With r²SCAN+rVV10, we obtain for monoclinic CsRb2ThI8 (P2/m) a Th 6d PDOS at E<sub>F</sub> (states/eV/Th atom) of 0.00, a Th 5f PDOS at E<sub>F</sub> (states/eV/Th atom) of 0.00 and an I 5p PDOS at E<sub>F</sub> (states/eV/I atom) of 0.064.
With r²SCAN+rVV10, we obtain for orthorhombic Ba<sub>2</sub>BiGeS<sub>5</sub> (Cmc2<sub>1</sub>) a Ba 5d PDOS at E<sub>F</sub> (states/eV/Ba atom) of 0.007, a Bi 6s PDOS at E<sub>F</sub> (states/eV/Bi atom) of 0.001, a Bi 6p PDOS at E<sub>F</sub> (states/eV/Bi atom) of 0.007, a Ge 4s PDOS at E<sub>F</sub> (states/eV/Ge atom) of 0.093, a Ge 4p PDOS at E<sub>F</sub> (states/eV/Ge atom) of 0.065 and a S 3p PDOS at E<sub>F</sub> (states/eV/S atom) of 0.028.
With DFT-r2SCAN, we obtain for CaPd4In6 (I-42m) a Ca 3d PDOS at E<sub>F</sub> (states/eV/Ca atom) of 0.42, a Pd 4d PDOS at E<sub>F</sub> (states/eV/Pd atom) of 0.19, an In 5s PDOS at E<sub>F</sub> (states/eV/In atom) of 0.070 and an In 5p PDOS at E<sub>F</sub> (states/eV/In atom) of 0.62.
With DFT-r2SCAN, we obtain for tetragonal thallium copper telluride TlCu<sub>2</sub>Te<sub>2</sub> (I4/mmm) a Tl 6s PDOS at E<sub>F</sub> (states/eV/Tl atom) of 0.036, a Tl 6p PDOS at E<sub>F</sub> (states/eV/Tl atom) of 0.074, a Cu 3d PDOS at E<sub>F</sub> (states/eV/Cu atom) of 0.21, a Te 5s PDOS at E<sub>F</sub> (states/eV/Te atom) of 0.012 and a Te 5p PDOS at E<sub>F</sub> (states/eV/Te atom) of 0.52.
Calculations on orthorhombic lanthanum aluminum silicide La<sub>3</sub>Al<sub>4</sub>Si<sub>4</sub> (Immm) with DFT-r2SCAN yield a La 5d PDOS at E<sub>F</sub> (states/eV/La atom) of 0.65, a La 4f PDOS at E<sub>F</sub> (states/eV/La atom) of 0.17, an Al 3p PDOS at E<sub>F</sub> (states/eV/Al atom) of 0.26 and a Si 3p PDOS at E<sub>F</sub> (states/eV/Si atom) of 0.20.
Calculations on Ca8Mg2Ga (C2/m) with DFT-r2SCAN yield a Ca 3d PDOS at E<sub>F</sub> (states/eV/Ca atom) of 0.76, a Ga 4s PDOS at E<sub>F</sub> (states/eV/Ga atom) of 0.016 and a Ga 4p PDOS at E<sub>F</sub> (states/eV/Ga atom) of 0.72.
Calculations on monoclinic Pt-Au-Zn compound Pt<sub>2</sub>AuZn<sub>6</sub> (C2/m) with DFT-r2SCAN yield a Pt 5d PDOS at E<sub>F</sub> (states/eV/Pt atom) of 0.16, an Au 5d PDOS at E<sub>F</sub> (states/eV/Au atom) of 0.066 and a Zn 3d PDOS at E<sub>F</sub> (states/eV/Zn atom) of 0.006.
Calculations on trigonal V<sub>6</sub>C<sub>2</sub>N (P-31m) with DFT-r2SCAN yield a V 3d PDOS at E<sub>F</sub> (states/eV/V atom) of 0.64, a C 2p PDOS at E<sub>F</sub> (states/eV/C atom) of 0.045 and a N 2p PDOS at E<sub>F</sub> (states/eV/N atom) of 0.055.
With DFT-r2SCAN, we obtain for tetragonal Ta-Rh-Pt compound Ta<sub>5</sub>RhPt<sub>4</sub> (P4/mmm) a Ta 5d PDOS at E<sub>F</sub> (states/eV/Ta atom) of 0.77, a Rh 4d PDOS at E<sub>F</sub> (states/eV/Rh atom) of 0.34 and a Pt 5d PDOS at E<sub>F</sub> (states/eV/Pt atom) of 0.25.
With DFT-r2SCAN, we obtain for tetragonal Ba-Sr compound Ba<sub>4</sub>Sr<sub>5</sub> (I4/mmm) a Ba 5d PDOS at E<sub>F</sub> (states/eV/Ba atom) of 1.04 and a Sr 4d PDOS at E<sub>F</sub> (states/eV/Sr atom) of 0.76.
With DFT-r2SCAN, we obtain for cubic Pd-In compound PdIn (P2<sub>1</sub>3) a Pd 4d PDOS at E<sub>F</sub> (states/eV/Pd atom) of 0.19, an In 5s PDOS at E<sub>F</sub> (states/eV/In atom) of 0.095 and an In 5p PDOS at E<sub>F</sub> (states/eV/In atom) of 0.31.
Calculations on tetragonal tantalum silicide TaSi<sub>2</sub> (I4/mmm) with DFT-r2SCAN yield a Ta 5d PDOS at E<sub>F</sub> (states/eV/Ta atom) of 0.47 and a Si 3p PDOS at E<sub>F</sub> (states/eV/Si atom) of 0.12.